amorphous HfO$_{2}$ surface at a coverage of 6.7 F atoms per nm², Hf atom (bonded to 4 N, and to F of the surface) of intact adsorbed Hf(NMe2)4, adsorbed at an areal density of 0.84/nm² by PBEsol ΔSCF on r2SCAN+rVV10 geometries (remark: not checked against measurements; one small patch, and a learned potential made the glass; the surface is metastable, as it has a lower form; less sure for a transition metal in a compound) → core-level Hf 4f7/2 binding-energy shift (relative to Hf bonded to 4 N in gaseous Hf(NMe2)4) 1.39 eV